DFT results

Within HSE06 on r²SCAN geometries, the 12 Ga atoms in a-InGaZnO (In:Ga:Zn = 4:1:1) (defect-free, quenched sample 6) (remark: such values missed their lab check; a learned potential made the glass) is found to have an average magnitude of the ⁷¹Ga quadrupole coupling constant C_Q over all Ga atoms of 18.6 MHz, a mean absolute ⁷¹Ga quadrupolar coupling constant C_Q over the 9 sites coordinated by 4 O atoms of 19.5 MHz and a mean absolute ⁷¹Ga quadrupolar coupling constant C_Q over the 3 sites coordinated by 5 O atoms of 15.9 MHz.
The 14 Ga atoms in a-InGaZnO (In:Ga:Zn = 3:1:1) (defect-free, quenched sample 6) was studied in HSE06 on r²SCAN geometries (remark: such values missed their lab check; a learned potential made the glass), where its average magnitude of the ⁷¹Ga quadrupole coupling constant C_Q over all Ga atoms equals 16.4 MHz, its mean absolute ⁷¹Ga quadrupolar coupling constant C_Q over the 10 sites coordinated by 4 O atoms equals 16.7 MHz and its mean absolute ⁷¹Ga quadrupolar coupling constant C_Q over the 4 sites coordinated by 5 O atoms equals 15.8 MHz.